LiNa2VSe4 in I-42m by r²SCAN → orientationally averaged effective hole mass (harmonic average) 0.726 m₀
C3H9ClSi in P21/m by HSE06+D3 (remark: doubtful) → orientationally averaged effective hole mass (harmonic average) 2.155 m₀
Ag4Zn2TiGeS8 in C2, in the Ag4Zn2TiGeSe8 lattice by PBEsol → orientationally averaged effective hole mass (harmonic average) 1.246 m₀
Ti2Si5C7 in R3m by r²SCAN (remark: doubtful) → orientationally averaged effective hole mass (harmonic average) 0.903 m₀